We ran scalar-relativistic LDA on an isolated system of two neutral argon atoms (lowest electronic state found, relative to the separate atoms) (remark: the same calculation in r2SCAN missed its lab check on noble gases' repulsion below 80 eV) and found that its two-body interaction energy at 2.8 Å separation is 0.104 eV, its two-body interaction energy at 3 Å separation is 0.010 eV and its two-body interaction energy at 3.25 Å separation is -0.027 eV.
We ran ωB97M-V//ωB97X-D3(BJ) on gaseous CH3CH2CHOH (remark: not checked against measurements; the ion is at best metastable) and found that its adiabatic electron affinity is -0.13 eV.
We ran ωB97M-V//ωB97X-D3(BJ) on the gas-phase dissociation TaCl3(OtBu)⁻ → TaCl3 + OtBu⁻ (remark: not checked against measurements; spin-contaminated; a ground state's spin is unsure) and found that its D(0 K) is 4.41 eV.
When an isolated neutral F–Bi atom pair (lowest electronic state found, relative to the separate atoms) is calculated with scalar-relativistic r²SCAN (remark: not checked against measurements), the two-body interaction energy at 0.25 Å separation is 7255.0 eV, the two-body interaction energy at 0.3 Å separation is 4681.0 eV, the two-body interaction energy at 0.35 Å separation is 3167.0 eV, the two-body interaction energy at 0.4 Å separation is 2227.1 eV, the two-body interaction energy at 0.45 Å separation is 1606.8 eV and the two-body interaction energy at 0.5 Å separation is 1178.1 eV.
When the O_i–H_i center in polar orthorhombic HfO2 in Pca21 (charge +1, at a 3-fold site of O, C1 symmetry, atom: the defect's O, with 1 O and 3 Hf as neighbours) is calculated with r2SCAN (remark: the structure may be metastable in r2SCAN), the Einstein frequency along the stiffest axis (all other atoms fixed) is 729 cm-1, the ν̃_E (intermediate-stiffness axis, all other atoms fixed) is 568 cm-1 and the ν̃_E (softest axis, all other atoms fixed) is 284 cm-1.
When wurtzite-structure Al0.75Sc0.25N with 16.7% of its cation sites occupied by Y ((0001) film at -3% biaxial strain, one quasi-random Al28Sc12Y8N48 cell, uniform polarization reversal through the layered hexagonal structure) is calculated with r2SCAN (remark: the same calculation in r2SCAN+rVV10 missed its lab check; real films switch at far lower fields), the homogeneous-switching coercive field from the path's steepest slope, forward is 38.8 MV/cm and the theoretical intrinsic coercivity from the steepest slope of the polarization-reversal path, backward is 38.2 MV/cm.
We ran scalar-relativistic r²SCAN on an isolated neutral Mn–Kr atom pair (lowest electronic state found) and found that its gap from the lowest to the next electron configuration found with the atoms 1.6 Å apart is 0.01 eV, its gap from the lowest to the next electron configuration found with the atoms 1.8 Å apart is 0.68 eV, its gap from the lowest to the next electron configuration found with the atoms 2 Å apart is 0.80 eV, its gap from the lowest to the next electron configuration found with the atoms 2.2 Å apart is 0.83 eV and its gap from the lowest to the next electron configuration found with the atoms 2.4 Å apart is 0.92 eV.
When a B atom (in BH2; bonded to 2 H, and to 4 W of the surface) of reacted B2H6 (split into BH3 (on W), BH2 (on W) and H (on W)) on bare W(110) (coverage 0.88 per nm²) is calculated with PBEsol ΔSCF on r²SCAN+rVV10 geometries (remark: its lab check passed, but had no case like this; other products may be lower), the B 1s core-level binding energy relative to E_F (calibrated against one experimental peak) is 188.59 eV.
We ran LAK ΔSCF on r²SCAN geometries on an O atom (neighbours Ga at 1.92 Å (which has 6 O), In at 2.01 Å (5 O), In at 2.28 Å (6 O); 2.87 Å from the defect) at an O vacancy holding one H (charge +1; as H on metal; the missing O was bonded to 1 In, 1 Ga and 2 Zn; nearest metals Zn at 1.9 Å, Zn at 1.9 Å, In at 2.3 Å, Ga at 2.9 Å and Ga at 3.6 Å) in amorphous multicomponent oxide with In, Ga and Zn cations in a mole ratio of 1:1:2 (remark: not checked against measurements; a learned potential made the glass; without the cell's charged background, about 0.2 eV higher per unit of positive charge) and found that its XPS chemical shift ΔE_b of the O 1s level relative to its mean in the defect-free film is -0.94 eV.
We ran ωB97M(2)//PBE0-D3(BJ) on the gas-phase reaction Ge(thd)2 → Ge(thd) + thd (thd: 2,2,6,6-tetramethyl-3,5-heptanedionato) (remark: not checked against measurements) and found that its bond dissociation enthalpy at 298 K is 370.0 kJ mol⁻¹.
We ran ωB97M-V//ωB97X-D3(BJ) on gaseous TaI (name: tantalum monoiodide) (remark: not checked against measurements; includes a large, rough spin-orbit shift; a ground state's spin is unsure; not a one-electron transition, so may not be a spectrum's first strong band; probably a little low, as the bonds to iodine come out too short) and found that its electron affinity at the fixed neutral geometry is 1.79 eV.
When the point defect Rh_Sc in L12 ScAl3 is calculated with r2SCAN (remark: not checked against measurements), the lowest principal value of the force dipole tensor (positive when it dilates the crystal) is -4.1 eV, the second-largest principal component of the elastic dipole tensor (positive if the defect expands the lattice) is -4.1 eV and the largest principal value of the elastic dipole tensor (positive for lattice expansion) is 0.9 eV.
When an O atom (bonded to 3 In and 1 Ga at 2.11 to 2.19 Å) in amorphous multicomponent oxide with In, Ga and Zn cations in a mole ratio of 4:1:1 (defect-free, quenched sample 3) is calculated with r2SCAN (remark: such values missed their lab check; a learned potential made the glass), the ¹⁷O C_Q is -2.35 MHz and the EFG asymmetry parameter η is 0.89.
We ran LAK on r²SCAN geometries on an H atom (neighbours Ga at 1.59 Å (which has 3 O), Zn at 1.74 Å (3 O); nearest O at 2.75 and 2.83 Å) at an O vacancy holding one H (charge +1; as H on metal; the missing O was bonded to 2 Ga and 1 Zn; nearest metals Ga at 1.7 Å, Zn at 1.8 Å, Ga at 3.0 Å, Zn at 3.5 Å and Zn at 3.5 Å) in amorphous Ga-Zn oxide (Ga:Zn = 1:5) (remark: such values missed their lab check, which had only other elements; a learned potential made the glass; includes a lasting rearrangement of the glass) and found that its ²H quadrupole coupling constant C_Q is 0.096 MHz and its EFG asymmetry parameter η is 0.16.
We ran r²SCAN+rVV10 on a C atom (bonded to 3 H and C; C-C 1.52 Å) of intact adsorbed Ru(EtCp)2 on pristine Ir(111) (coverage 0.98 per nm²) (remark: partly dissociated, with a bond stretched by over 18%; at best metastable, as a reacted form is lower) and found that its bonded C–H distance is 1.09 Å and its height above the topmost non-hydrogen atom of the adsorbate-free surface is 3.7 Å.
When an O atom (neighbours Zn at 1.98 Å (which has 4 O), In at 2.11 Å (6 O), In at 2.13 Å (6 O), Zn at 2.19 Å (5 O)) in low-density a-InGaZnO4 (ρ = 5.53 g/cm³) (defect-free, quenched sample 1) is calculated with r2SCAN (remark: not checked against measurements; a learned potential made the glass), the initial-state O 1s binding energy relative to the average for oxygen in the defect-free film is -0.47 eV.
When an O atom (bonded to 2 In and 1 Ga at 1.82 to 2.15 Å) (the lower in coupling of 2 such) in a-In-Ga-O (cation ratio In:Ga = 1:2) (defect-free, quenched sample 2) is calculated with LAK on r²SCAN geometries (remark: such values missed their lab check; a learned potential made the glass), the ¹⁷O C_Q is 3.63 MHz.
We ran r²SCAN + transition-state theory with a kT/h prefactor on oxygen vacancy near the a-Al2O3/a-InGaZnO4 interface (2.4 Å into the amorphous InGaZnO4 from interface 1, total charge +2, reaction: H in the O vacancy + H on a nearby anion → the vacancy + H2) (remark: one path at one site in one model; not checked against measurements) and found that its log10 k_−1 (k_−1 in s⁻¹, reverse step, ZPE-corrected) at 125 °C is 10.7 and its log10 k_−1 (k_−1 in s⁻¹, reverse step, ZPE-corrected) at 400 °C is 11.8.
We ran LC-ωPBE-D3(BJ)/SMD//B3LYP-D4 on the aqueous cleavage of the Si-O bond of SiF2-O in the ring SiF2O(SiH2O)2 (a cluster model of strained SiO2) by acid hydrolysis with H3O⁺ (3 further explicit waters, etchant at 1 mol/L, an alternative to the lowest path found, associative path) (remark: this method missed its lab check; probably too high, as the hydronium must stay beside the bond) and found that its activation free energy at 25 °C (largest rise from the reactants or any earlier minimum) is 82.7 kJ mol⁻¹.
When *CH3N(CH2)CH2 → *CH3N(CH)CH2 + *H over Mo(110) is calculated with RPBE//rev-vdW-DF2, the forward activation barrier from the adsorbed reactant is 0.64 eV.
We ran transition-state theory on rev-vdW-DF2//r²SCAN+rVV10 on the reaction C5H13O3Si* + H* → C5H14O3Si at a full inhibitor layer of trimethoxy(propyl)silane (bound by Si(nPr)(OMe)3 + H* → SiC5H13O2* + CH4O; 2.8 per nm²) on amorphous SiO2 with 4.1 OH/nm² (1.45 nm² cell) (remark: r2SCAN+rVV10 missed its lab check on layers' densities and losses; a higher saddle may lie on the way; one patch of a glass that a learned potential made; the loss may only thin the layer; the slab has a lower form; with estimated vibrations) and found that its log10 of the net rate per site in s⁻¹ at 150 °C, for this reaction in the absence of competing ones is -26.2, its log10 of the net rate per site in s⁻¹ at 250 °C, for this reaction in the absence of competing ones is -18.8, its log10 of the net rate per site in s⁻¹ at 350 °C, for this reaction in the absence of competing ones is -13.7 and its log10 of the net rate per site in s⁻¹ at 450 °C, for this reaction in the absence of competing ones is -10.1.
When a Ga atom (bonded to 4 O; 3.66 Å from the defect) at an O vacancy (charge 0; the missing O was bonded to 2 Ga and 1 Zn; nearest metals Ga at 1.6 Å, Ga at 1.8 Å, Zn at 2.5 Å, Ga at 3.0 Å and Ga at 3.3 Å) in amorphous Ga-Zn oxide (Ga:Zn = 5:1) is calculated with r2SCAN (remark: not checked against measurements; a learned potential made the glass; with the core hole its sign may differ), the initial-state Ga 1s binding energy relative to the average for gallium in the defect-free film is 0.11 eV and the initial-state Ga 1s core-level binding energy shift relative to the same atom in the defect-free structure is 0.11 eV.
We ran r²SCAN+rVV10 on Sr-substituted Pbca HfO2 (antipolar orthorhombic), Sr/(all cations) = 3.12%, compensating O vacancy site fraction = 1.56% (clamped to the polar phase's (111) plane at 0% biaxial strain, in its own lowest orientation, one quasi-random Hf31SrO63 cell) and found that its effective coordination number of Sr is 6.3, its average bond distance of Sr to its bonded neighbors is 2.459 Å, its effective coordination number of Hf is 6.7, its average bond distance of Hf to its bonded neighbors is 2.130 Å, its effective coordination number of O is 3.4 and its average bond distance of O to its bonded neighbors is 2.131 Å.
When the reaction As-As + H2O → As-OH + H-As of one molecule with one As-As bond in As2Se3 (amorphous) (lowest found in a search over such bonds) is calculated with rev-vdW-DF2 on r²SCAN+rVV10 geometries (remark: the same calculation in r2SCAN+rVV10 missed its lab check on reaction energies; a learned potential made the glass), the reaction energy relative to the gas-phase molecule and the pristine glass (negative = exothermic) is 0.38 eV.
When the reaction Si-H* + Si(nPr)Cl3 → Si-Si(nPr)Cl2* + HCl (ligand exchange on a hydrogen-ended surface) on Si(100) (2×1) surface with two H per dimer, one on each dimer atom (1.18 nm² cell) is calculated with r²SCAN+rVV10, the transition-state interatomic distance of the H–Cl bond made in the reaction is 1.92 Å, the d(Si–Si) at the TS (bond formed) is 2.73 Å, the TS bond length of the Si–H bond that is cleaved is 1.75 Å, the TS bond length of the Si–Cl bond that is cleaved is 3.09 Å and the lower limit of the transition-state imaginary frequency is 510 cm-1.
We ran r²SCAN on r²SCAN+rVV10 geometries on a Si atom (in SiH3; bonded to 3 H, and to Co of the surface) of reacted Si2H6 (split into SiH3 (on Co) and SiH3 (on Co and Si)) on CoSi2(111) (bare, Si-Co-Si termination) (coverage 0.91 per nm²) (remark: other products may be lower) and found that its ground-state q_Bader(Si) is 1.96 e, its Bader atomic charge q(Si) in the core-hole final state, hole charge counted is 1.04 e and its gain in QTAIM electron population of the adsorbate due to the core hole (exaggerates the charge transfer) is 0.97.
We ran r²SCAN+rVV10 on magnesium-doped ZrO2 in the polar Pca2_1 phase, Mg on 3.12% of cation sites with compensating V_O on 1.56% of O sites ((111) film at -3% biaxial strain, one quasi-random Zr31MgO63 cell) (remark: not checked against measurements) and found that its lattice parameter a is 5.194 Å, its cell parameter b is 5.017 Å and its unit-cell dimension along the c axis is 5.046 Å.
We ran PBEsol on randomly distributed Al vacancies in VAl3 in I4/mmm (D022 structure, 6.2 per 100 lattice sites, or 8% of the Al sites, begun with parallel moments) (remark: a cell changed shape, which a film might not allow) and found that its typical V–V nearest-neighbor distance is 3.62 Å, its typical distance d(V–Al) to the closest Al atom is 2.58 Å and its typical Al–Al nearest-neighbor distance is 2.62 Å.
When *CCHCHCHCHO → *CCHCHCHCO + *H over Rh(211) is calculated with rev-vdW-DF2 (remark: this method missed its lab check), the forward activation barrier from the adsorbed reactant is 0.57 eV.
When monoclinic (P21/c) ZrO2 with Y on 6.25% of the cation sites, Si on 3.12% of the cation sites and compensating vacancies on 1.56% of the O sites (stress-free, one quasi-random Zr29Y2SiO63 cell) is calculated with r²SCAN+rVV10, the mean Born charge of yttrium is 3.94 e, the mean Born charge of zirconium is 5.25 e, the mean Born charge of silicon is 3.99 e and the mean Born charge of oxygen is -2.61 e.
When the gas-phase reaction B(NEtMe)3 + NH3 → B(NH2)(NEtMe)2 + HNEtMe is calculated with PBE0-D3(BJ) (remark: not checked against measurements), the ΔrH(298 K) is -1.6 kJ mol⁻¹ and the reaction entropy ΔS_r (298 K, 1 bar) is 47 J/(mol K).
We ran HSE06 on r²SCAN+rVV10 geometries on polar orthorhombic (Pca21) ZrO2 with Sc on 6.25% of the cation sites and compensating vacancies on 1.56% of the O sites ((001) film at 0% biaxial strain, one quasi-random Zr30Sc2O63 cell, uniform polarization reversal through the tetragonal structure) (remark: not checked against measurements) and found that its switching barrier E_b is 32.1 meV per formula unit.